Simulation summary

crystal  symmetry  system  observed  method  remark  result
Mo1 S2 Se2 Sn1  R3m, #160  -  -  MACE-MPA-0 (machine-learned potential)  doubtful: it includes the strain energy of another functional's geometry  E_f -0.3 eV per atom
Co2 Cu4 Pt1  R3m, #160  -3.6% biaxial strain parallel to (0001)  -  EAM (force field)  -  volume per atom 11 Å³/atom
Mn2 O7 Ta2  Fd3̄m, #227  -  -  GGA-PBEsol  not the ground state  E_f -2.2 eV per atom
Cu2 Gd5 Hg1  I4/mcm, #140  -  -  PBE+U  -  magnetic moment per atom 4.9 Bohr magnetons per atom
Cd1 O3 Zn2  P3m1, #156  -  -  SevenNet-0 (machine-learned potential)  -  E_f -1.3 eV per atom
Sn2HfZrO6  P4/mmm  -  -  WC  -  calculated direct gap Eg,dir 1.690 eV
Bi2 Ca2 Se5  P3̄m1, #164  at the lattice parameters of Pb₂Bi₂Se₅  -  rev-vdW-DF2  -  hole effective mass mh* harmonically averaged over directions 0.660 m₀
Cd3 Ni4 Si3  Pm, #6  +0.8% biaxial strain parallel to (100)  -  GGA-PBEsol  -  largest Cd–ligand distance in the first coordination shell 3.145 Å; εzz (z normal to the (100) plane) -0.943 %
Nb1 S6 Sn2  P3̄m1, #164  P = 3 GPa  -  rev-vdW-DF2  -  calculated energy band gap 0.0 eV
CuAu-I ordered InGaAs₂  -  +0.8% biaxial strain parallel to (001)  -  r²SCAN  without LO-TO splitting  maximum zone-center phonon frequency (no LO-TO splitting) 245 1/cm
B1 Ca3 N3  P4/mmm, #123  uniaxial [100] strain of +2.25%  -  GGA-PBEsol  doubtful  hole effective mass mh* harmonically averaged over directions 0.616 m₀
C2 Si1 Sn1  P3m1, #156  -  -  PET-MAD-S 1.6 (machine-learned potential)  -  volume per atom 13 Å³/atom
Cl1 K1 O4  F4̄3m, #216  P = 3 GPa  Cl1 K1 O4 (Pnma) at ambient pressure: band gap 6.0 eV (approximate value)  HSE06@PBE  -  calculated energy band gap 7.3 eV
Heusler Ru₂FeSn  -  -  -  GGA-PBE  -  E_f 0.1 eV per atom
Bi1 Mn3 Ni3 P2  P6̄, #174  -  -  SevenNet-l3i5 (machine-learned potential)  -  elastic modulus C44 32.31 GPa
Ga2 In1 O6 Sc1  Cm, #8  -  -  HSE  -  calculated direct gap Eg,dir 3.554 eV
Mo2SSe3  -  sheet, +2% uniaxial strain along a shortest lattice vector  -  RPBE  -  calculated energy band gap 1.3 eV
wurtzite BeTe  P63mc  -1.5% biaxial strain in the (0001) plane  -  GFN1-xTB (tight binding)  -  total energy per atom referenced to zero strain 6.614 meV/atom; mean in-plane normal stress in the tension-positive convention -3.384 GPa
Ta5V2C6Si  R3m  +3% biaxial strain in the (0001) plane, other dimensions held  -  r²SCAN  doubtful  total energy per atom referenced to zero strain 39.24 meV/atom
Ge1 O6 Si2  C222, #21  uniaxial [010] strain of +1%  -  HSEsol  -  calculated direct gap Eg,dir 6.164 eV
Li2 Nb1 O6 Ta1  R3̄, #148  uniaxial [0001] strain of +1.5%  -  SevenNet-l3i5 (machine-learned potential)  -  volume per atom 11 Å³/atom
Ge2 Ta1  I4/mmm, #139  -  -  GGA-PBE  doubtful: differences from other cells or methods may come from unequal k-meshes, smearings or other settings  lowest zone-center optical phonon frequency (negative if imaginary) 157.2 1/cm
In3GaP2As2  Cm  -1% uniaxial strain along [010]  -  HSE06@PBE  -  calculated energy band gap 0.8 eV
PbSb2O6-type SrSb₂O₆  -  -  -  RPBE  -  me* 0.42 m₀
Cu2 In1 O4 Sc1  P2/m, #10  -  -  MACE-MPA-0 (machine-learned potential)  -  Hill shear modulus 34.83 GPa; modulus of elasticity (Hill average) 95.24 GPa; ν (Hill average) 0.367; speed of sound (longitudinal, polycrystalline) 5.604 km s⁻¹; aggregate shear-wave velocity VS 2.567 km s⁻¹; Debye temperature from elastic constants 359.2 K
Ca1 Co2 Mn2 Zr1  Imm2, #44  -  -  GGA-PBEsol  -  magnetic moment per atom 0.8 Bohr magnetons per atom
monoclinic InSe  C2/m, #12  P = 1.5 GPa  -  PBE+D3(BJ)  -  largest Se–ligand distance in the first coordination shell 2.740 Å; relative change in volume ΔV/V0 -4.929 %
rock-salt ZrN  Fm3̄m, #225  uniaxial [001] strain of +3%  -  GGA-PBE  -  DOS at the Fermi level 0.352 states/eV per atom; average Fermi velocity 9.645 10⁵ m/s; total energy per atom referenced to zero strain 14.61 meV/atom; longitudinal stress in uniaxial tension (+) or compression (−) 12.37 GPa
Mg1 Ru1 Sn4  I4/mcm, #140  +1.2% biaxial strain parallel to (001)  -  GGA-PBE  doubtful  near-Fermi-level density of states (DOS, window half-width ≈ 0.4 eV) 0.276 states/eV per atom
CaF2-type NiSi₂  -  -0.75% biaxial strain parallel to (001)  -  GGA-PBE  -  calculated energy band gap 0.0 eV
S2 Se4 Sn3  R3, #146  P = 1 GPa  -  PBE+D3(BJ)  -  lowest zone-center optical phonon frequency (negative if imaginary) 60.42 1/cm
Nb1 O4 Sc1  Cmmm, #65  -  -  SevenNet-l3i5 (machine-learned potential)  -  Hill shear modulus 81.08 GPa; modulus of elasticity (Hill average) 212.3 GPa